Simulation summary

At the DFT-r2SCAN level, Co2Ni2GeSi (P4mm) (on the lattice of Pt2Ni2GeSi) shows a second-order elastic constant C13 of 75.63 GPa, a second-order elastic constant C33 of 208.5 GPa, a second-order elastic constant C44 of 50.85 GPa, a maximum spin magnetic moment on a single atom of 1.314 Bohr magnetons, a Poisson's ratio (Hill) of 0.300 and a polycrystalline longitudinal sound velocity of 4.744 km s⁻¹.
According to DFT-PBEsol, BaCo3Cu2 (P6/mmm, #191) has a second-order elastic constant C13 of 73.39 GPa, a second-order elastic constant C33 of 201.4 GPa, a second-order elastic constant C44 of 50.56 GPa, a maximum spin magnetic moment on a single atom of 1.468 Bohr magnetons, a Poisson's ratio (Hill) of 0.329 and a polycrystalline longitudinal sound velocity of 4.572 km s⁻¹.
At the rVV10 level, Nb3VTe8 (P-6m2, #187) shows a second-order elastic constant C13 of 18.63 GPa, a second-order elastic constant C33 of 51.30 GPa, a second-order elastic constant C44 of 13.83 GPa, a maximum spin magnetic moment on a single atom of 1.104 Bohr magnetons and a Poisson's ratio (Hill) of 0.264.
At the DFT-r2SCAN level, CaBePH (P3m1, #156) shows a second-order elastic constant C13 of 28.87 GPa, a second-order elastic constant C33 of 114.5 GPa, a second-order elastic constant C44 of 60.77 GPa, a Poisson's ratio (Hill) of 0.176, a polycrystalline longitudinal sound velocity of 7.950 km s⁻¹ and a S-wave velocity of the polycrystalline material of 4.987 km s⁻¹.
According to DFT-PBEsol, Zr2ZnAl (P4/mmm, #123) has a second-order elastic constant C13 of 91.78 GPa, a second-order elastic constant C33 of 150.6 GPa, a second-order elastic constant C44 of 90.30 GPa, a Poisson's ratio (Hill) of 0.318, a polycrystalline longitudinal sound velocity of 5.251 km s⁻¹ and a S-wave velocity of the polycrystalline material of 2.715 km s⁻¹.
At the DFT-PBEsol level, Fe4InGaN2 (P-6m2) shows a second-order elastic constant C13 of 119.0 GPa, a second-order elastic constant C33 of 298.2 GPa, a second-order elastic constant C44 of 73.84 GPa, a maximum spin magnetic moment on a single atom of 0.817 Bohr magnetons, a Poisson's ratio (Hill) of 0.306 and a polycrystalline longitudinal sound velocity of 6.070 km s⁻¹.
At the DFT-PBEsol level, BeZn3S2Se2 (R3m, #160) shows a second-order elastic constant C13 of 43.19 GPa, a second-order elastic constant C33 of 146.5 GPa, a second-order elastic constant C44 of 30.59 GPa, a Poisson's ratio (Hill) of 0.296, a polycrystalline longitudinal sound velocity of 5.170 km s⁻¹ and a S-wave velocity of the polycrystalline material of 2.783 km s⁻¹.
At the HSE06+D3(BJ) level, Ca6SO2Cl6 (P-31m, #162) shows a second-order elastic constant C13 of 15.56 GPa, a second-order elastic constant C33 of 40.34 GPa, a second-order elastic constant C44 of 10.48 GPa and a Poisson's ratio (Hill) of 0.284.
At the DFT-HSE06 level, W2GaC (R3m, #160) shows a second-order elastic constant C13 of 196.7 GPa, a second-order elastic constant C33 of 387.0 GPa, a second-order elastic constant C44 of 141.3 GPa, a Poisson's ratio (Hill) of 0.286, a polycrystalline longitudinal sound velocity of 5.187 km s⁻¹ and a S-wave velocity of the polycrystalline material of 2.841 km s⁻¹.
According to DFT-HSE06, La2Se2HF (P-6m2, #187) has a second-order elastic constant C13 of 41.66 GPa, a second-order elastic constant C33 of 122.2 GPa, a second-order elastic constant C44 of 49.04 GPa, a Poisson's ratio (Hill) of 0.247, a polycrystalline longitudinal sound velocity of 4.841 km s⁻¹ and a S-wave velocity of the polycrystalline material of 2.807 km s⁻¹.
At the DFT-PBEsol level, CaLa2SiO6 (R-3, #148) shows a second-order elastic constant C13 of 101.7 GPa, a second-order elastic constant C33 of 264.5 GPa, a second-order elastic constant C44 of 49.43 GPa, a Poisson's ratio (Hill) of 0.338, a polycrystalline longitudinal sound velocity of 6.178 km s⁻¹ and a S-wave velocity of the polycrystalline material of 3.055 km s⁻¹.
According to DFT-r2SCAN, HgZn6Se7 (R3m, #160) has a second-order elastic constant C13 of 38.43 GPa, a second-order elastic constant C33 of 116.9 GPa, a second-order elastic constant C44 of 22.99 GPa, a Poisson's ratio (Hill) of 0.314, a polycrystalline longitudinal sound velocity of 4.118 km s⁻¹ and a S-wave velocity of the polycrystalline material of 2.144 km s⁻¹.
At the HSE06+D3(BJ) level, MoS2 (R-3m, #166) (cell parameters taken from NbS2) shows a second-order elastic constant C13 of 3.09 GPa, a second-order elastic constant C33 of 56.19 GPa, a second-order elastic constant C44 of 16.64 GPa and a Poisson's ratio (Hill) of 0.110.
At the rVV10 level, CBrN (R3m, #160) shows a second-order elastic constant C13 of 2.15 GPa, a second-order elastic constant C33 of 104.4 GPa, a second-order elastic constant C44 of 2.54 GPa and a Poisson's ratio (Hill) of 0.287.
According to DFT-PBEsol, PtPd2Ga (P4/mmm) has a second-order elastic constant C13 of 182.2 GPa, a second-order elastic constant C33 of 268.6 GPa, a second-order elastic constant C44 of 91.67 GPa, a Poisson's ratio (Hill) of 0.360, a polycrystalline longitudinal sound velocity of 4.638 km s⁻¹ and a S-wave velocity of the polycrystalline material of 2.169 km s⁻¹.
According to r2SCAN+rVV10, Fe2Ir4GaAl (P4/mmm) has a second-order elastic constant C13 of 223.7 GPa, a second-order elastic constant C33 of 314.6 GPa, a second-order elastic constant C44 of 145.3 GPa, a maximum spin magnetic moment on a single atom of 3.419 Bohr magnetons, an orbital moment of the most magnetic element of 0.063 Bohr magnetons and a Poisson's ratio (Hill) of 0.338.
According to DFT-HSE06, Mo2RhAl (P4/mmm, #123) (cell parameters taken from Mo2RhCo) has a second-order elastic constant C13 of 293.5 GPa, a second-order elastic constant C33 of 387.9 GPa, a second-order elastic constant C44 of 217.7 GPa, a Poisson's ratio (Hill) of 0.325, a polycrystalline longitudinal sound velocity of 7.243 km s⁻¹ and a S-wave velocity of the polycrystalline material of 3.685 km s⁻¹.
At the DFT-PBEsol level, Ti2MoAl (P4/mmm, #123) shows a second-order elastic constant C13 of 99.88 GPa, a second-order elastic constant C33 of 212.1 GPa, a second-order elastic constant C44 of 55.25 GPa, a Poisson's ratio (Hill) of 0.312, a polycrystalline longitudinal sound velocity of 6.292 km s⁻¹ and a S-wave velocity of the polycrystalline material of 3.287 km s⁻¹.
According to DFT-r2SCAN, AlB2-type WB2 (P6/mmm) has a second-order elastic constant C13 of 284.1 GPa, a second-order elastic constant C33 of 406.6 GPa, a second-order elastic constant C44 of 152.0 GPa, a Poisson's ratio (Hill) of 0.298, a polycrystalline longitudinal sound velocity of 6.567 km s⁻¹ and a S-wave velocity of the polycrystalline material of 3.520 km s⁻¹.
At the DFT-r2SCAN level, Mg3Al2O6 (R3m, #160) shows a second-order elastic constant C13 of 98.91 GPa, a second-order elastic constant C33 of 296.6 GPa, a second-order elastic constant C44 of 57.78 GPa, a Poisson's ratio (Hill) of 0.341, a polycrystalline longitudinal sound velocity of 8.762 km s⁻¹ and a S-wave velocity of the polycrystalline material of 4.305 km s⁻¹.
According to DFT-r2SCAN, Sr2NiO3Br (P4/nmm, #129) has a second-order elastic constant C13 of 17.71 GPa, a second-order elastic constant C33 of 28.62 GPa, a second-order elastic constant C44 of 18.05 GPa, a maximum spin magnetic moment on a single atom of 0.938 Bohr magnetons, a Poisson's ratio (Hill) of 0.204 and a polycrystalline longitudinal sound velocity of 3.925 km s⁻¹.
According to DFT-PBEsol, Sc2AsBi (P4/mmm, #123) has a second-order elastic constant C13 of 26.47 GPa, a second-order elastic constant C33 of 177.5 GPa, a second-order elastic constant C44 of 28.59 GPa, a Poisson's ratio (Hill) of 0.263, a polycrystalline longitudinal sound velocity of 4.464 km s⁻¹ and a S-wave velocity of the polycrystalline material of 2.530 km s⁻¹.
According to DFT-PBEsol, WAu2 (P6/mmm, #191) has a second-order elastic constant C13 of 118.4 GPa, a second-order elastic constant C33 of 547.1 GPa, a second-order elastic constant C44 of 35.48 GPa, a Poisson's ratio (Hill) of 0.371, a polycrystalline longitudinal sound velocity of 4.106 km s⁻¹ and a S-wave velocity of the polycrystalline material of 1.859 km s⁻¹.
According to BLYP+D3(BJ), Cs4CdAs2 (R-3m) has a second-order elastic constant C13 of 8.33 GPa, a second-order elastic constant C33 of 30.75 GPa, a second-order elastic constant C44 of 3.80 GPa, a Poisson's ratio (Hill) of 0.333, a polycrystalline longitudinal sound velocity of 2.355 km s⁻¹ and a S-wave velocity of the polycrystalline material of 1.177 km s⁻¹.
At the DFT-PBEsol level, MgCoSn (P4/nmm, #129) shows a second-order elastic constant C13 of 57.65 GPa, a second-order elastic constant C33 of 142.2 GPa, a second-order elastic constant C44 of 10.21 GPa, a maximum spin magnetic moment on a single atom of 0.099 Bohr magnetons and a Poisson's ratio (Hill) of 0.348.
According to DFT-r2SCAN, ordered BaSe0.8Te0.2 (I4/m, #87) has a second-order elastic constant C13 of 13.52 GPa, a second-order elastic constant C33 of 84.93 GPa, a second-order elastic constant C44 of 15.26 GPa, a Poisson's ratio (Hill) of 0.257, a polycrystalline longitudinal sound velocity of 3.665 km s⁻¹ and a S-wave velocity of the polycrystalline material of 2.097 km s⁻¹.
At the DFT-PBEsol level, LaCdPS (R-3m) shows a second-order elastic constant C13 of 44.36 GPa, a second-order elastic constant C33 of 98.57 GPa, a second-order elastic constant C44 of 30.69 GPa, a Poisson's ratio (Hill) of 0.315, a polycrystalline longitudinal sound velocity of 4.364 km s⁻¹ and a S-wave velocity of the polycrystalline material of 2.269 km s⁻¹.
At the DFT-r2SCAN level, Ga7As4Sb3 (R3, #146) shows a second-order elastic constant C13 of 28.40 GPa, a second-order elastic constant C33 of 132.7 GPa, a second-order elastic constant C44 of 36.79 GPa, a Poisson's ratio (Hill) of 0.231, a Vickers hardness (empirical model) of 6.220 GPa and a polycrystalline longitudinal sound velocity of 4.662 km s⁻¹.
At the r2SCAN+D3(BJ) level, BiSbSe2Te (P3m1, #156) shows a second-order elastic constant C13 of 17.04 GPa, a second-order elastic constant C33 of 40.04 GPa, a second-order elastic constant C44 of 9.45 GPa and a Poisson's ratio (Hill) of 0.288.
According to DFT-r2SCAN, Li2Lu2Pd2PbSi (R3m, #160) has a second-order elastic constant C13 of 49.42 GPa, a second-order elastic constant C33 of 183.7 GPa, a second-order elastic constant C44 of 35.12 GPa, a Poisson's ratio (Hill) of 0.301, a polycrystalline longitudinal sound velocity of 3.960 km s⁻¹ and a S-wave velocity of the polycrystalline material of 2.111 km s⁻¹.
At the DFT-r2SCAN level, Hg2SiS4 (I-42m, #121) shows a second-order elastic constant C13 of 34.16 GPa, a second-order elastic constant C33 of 52.79 GPa, a second-order elastic constant C44 of 22.86 GPa, a Poisson's ratio (Hill) of 0.330, a polycrystalline longitudinal sound velocity of 3.231 km s⁻¹ and a S-wave velocity of the polycrystalline material of 1.628 km s⁻¹.
According to DFT-r2SCAN, Hf6VCrMn8 (I4/mmm, #139) (cell parameters taken from Ti6VCrMn8) (remark: doubtful) has a second-order elastic constant C13 of 177.6 GPa, a second-order elastic constant C33 of 480.6 GPa, a second-order elastic constant C44 of 83.27 GPa, a maximum spin magnetic moment on a single atom of 1.701 Bohr magnetons, a Poisson's ratio (Hill) of 0.326 and a polycrystalline longitudinal sound velocity of 5.602 km s⁻¹.